PbSnSSe [P2/m, No. 10], (010) plane strained biaxially by +0.8%; r2SCAN; longest center-to-vertex distance in the S coordination polyhedron: 3.058 Å; out-of-plane strain ε⊥ for the (010) orientation: -0.608 %
WMo2S4Te2 [Cm], +2% uniaxial strain along [010]; rVV10; longest center-to-vertex distance in the S coordination polyhedron: 2.470 Å; average lateral strain: -0.511 %
Sr2Ga2Al2TeS7 [Cm]; r2SCAN (remark: doubtful: two programs disagree under PBEsol); longest center-to-vertex distance in the S coordination polyhedron: 2.302 Å
ScBi2SbS6 [P1, No. 1]; r2SCAN; longest center-to-vertex distance in the S coordination polyhedron: 3.274 Å
Sr2HfS4 [Pbam, No. 55]; r2SCAN; longest center-to-vertex distance in the S coordination polyhedron: 2.636 Å
Mg2Cd2STe3 [Cm, No. 8], (001) plane strained biaxially by -3.6%; r2SCAN; longest center-to-vertex distance in the S coordination polyhedron: 2.587 Å; out-of-plane strain ε⊥ for the (001) orientation: 4.323 %
Sc4Se3SCl4 [Fmm2], +1% biaxial strain in the (001) plane; r2SCAN+D3(BJ); longest center-to-vertex distance in the S coordination polyhedron: 2.622 Å; out-of-plane strain ε⊥ for the (001) orientation: -0.546 %
W2SnS3Se3 [Cm, No. 8], (001) plane strained biaxially by +0.8%; r2SCAN+D3(BJ); longest center-to-vertex distance in the S coordination polyhedron: 2.689 Å; out-of-plane strain ε⊥ for the (001) orientation: -0.494 %
Sc2S2Te [Immm, No. 71], (100) plane strained biaxially by +3%; r2SCAN; longest center-to-vertex distance in the S coordination polyhedron: 2.654 Å; out-of-plane strain ε⊥ for the (100) orientation: -1.493 %
Cs3TaS2Se2 [Fmm2], +2% biaxial strain in the (001) plane; HSE06; longest center-to-vertex distance in the S coordination polyhedron: 2.253 Å; out-of-plane strain ε⊥ for the (001) orientation: -0.889 %
Mg2Zn2STe3 [Pmm2, No. 25], ε_[100] = +2%, uniaxial; r2SCAN; longest center-to-vertex distance in the S coordination polyhedron: 2.497 Å; average lateral strain: -0.576 %
HfSn2S4Se2 [Cm, No. 8], (001) plane strained biaxially by +2.4%; r2SCAN+D3(BJ); longest center-to-vertex distance in the S coordination polyhedron: 2.726 Å; out-of-plane strain ε⊥ for the (001) orientation: -1.744 %
Pb3ZnSTe2Se [Pm, No. 6], ε_[001] = +1.2%, uniaxial; HSE06; longest center-to-vertex distance in the S coordination polyhedron: 2.813 Å; average lateral strain: -0.347 %
TeS2 [C2, No. 5], at a pressure of 2 GPa; r2SCAN+rVV10; longest center-to-vertex distance in the S coordination polyhedron: 2.075 Å; (V − V0)/V0: -9.630 %
CsKAg2ZrS4 [P2, No. 3], (010) plane strained biaxially by -1.2%; r2SCAN; longest center-to-vertex distance in the S coordination polyhedron: 2.598 Å; out-of-plane strain ε⊥ for the (010) orientation: 0.559 %
CsCuS [Cmcm, No. 63], ε_[010] = +2.4%, uniaxial; r2SCAN; longest center-to-vertex distance in the S coordination polyhedron: 2.150 Å; average lateral strain: -0.795 %